the first intermediate in the aqueous cleavage of the Si-Si bond of Si(OH)3-Si(SiH3)2GeH3 (a cluster model of SiGe) by HF, 3 further explicit waters, etchant at 1 mol/L, associative path; at this point: adduct by ωB97M-V/SMD//B3LYP-D4 → Si-Si WBO (bond to leaving group) 0.83, q_IAO(central Si) 1.60 e, IAO atomic charge on the departing Si atom -0.23 e, Wiberg bond order (WBO) of the new silicon–fluorine bond 0.46
initial transition state for cleaving the Si-Si bond of SiH(SiH3)2-SiH3 (cluster model of Si) with aqueous HF2⁻, 1 further explicit water, etchant at 1 mol/L, associative path; at this point: Si-F forms by ωB97M-V/SMD//B3LYP-D4 → Si-Si WBO (bond to leaving group) 0.97, q_IAO(central Si) 0.26 e, IAO atomic charge on the departing Si atom 0.38 e, Wiberg bond order (WBO) of the forming silicon–fluorine bond 0.18
first transition state in the aqueous oxidation of the Si-Si bond of SiH(OH)-Si on an edge of a ten-atom cage cut from silicon and capped with H, as on a (100) face (a cluster model of silicon) by H2O2 with NH3, 3 further explicit waters, etchant at 1 mol/L, its parts already together, multistep oxidation; at this point: Si-O forms by ωB97M-V/SMD//B3LYP-D4 → Si-Si WBO (bond to leaving group) 0.87, q_IAO(central Si) 0.78 e, IAO atomic charge on the departing Si atom -0.04 e, Wiberg bond order (WBO) of the forming silicon–oxygen bond 0.17
first intermediate in the aqueous cleavage of the Si-Si bond of Si(SiH3)F2-SiH3 (a cluster model of silicon) by water, 6 further explicit waters, in pure water, associative path; at this point: adduct by ωB97M-V/SMD//B3LYP-D4 → Si-Si WBO (bond to leaving group) 0.92, q_IAO(central Si) 1.16 e, IAO atomic charge on the departing Si atom 0.31 e, Wiberg bond order (WBO) of the new silicon–oxygen bond 0.66
second transition state in the aqueous cleavage of the Si-Si bond of SiH(SiH3)(OH)-SiH3 (a cluster model of silicon) by water (helped by NH3), 3 further explicit waters, etchant at 1 mol/L, associative path; at this point: Si-Si breaks by ωB97M-V/SMD//B3LYP-D4 → Si-Si WBO (bond to leaving group) 0.28, q_IAO(central Si) 1.11 e, IAO atomic charge on the departing Si atom -0.20 e
the first intermediate in the aqueous cleavage of the Si-Si bond of SiF3-Si(OH)3 (a cluster model of silicon) by HF2⁻, 3 further explicit waters, etchant at 1 mol/L, associative path; at this point: adduct by ωB97M-V/SMD//B3LYP-D4 → Si-Si WBO (bond to leaving group) 0.81, q_IAO(central Si) 1.59 e, IAO atomic charge on the departing Si atom 1.44 e
the second transition state in the aqueous oxidation of the Si-Si bond of SiF3-SiH2OH (a cluster model of silicon) by HO2⁻, 3 further explicit waters, etchant at 1 mol/L, multistep oxidation; at this point: Si-O forms, Si-Si breaks, O-O breaks and 3 H transfers by ωB97M-V/SMD//B3LYP-D4 → Si-Si WBO (bond to leaving group) 0.63, q_IAO(central Si) 1.73 e, IAO atomic charge on the departing Si atom 0.77 e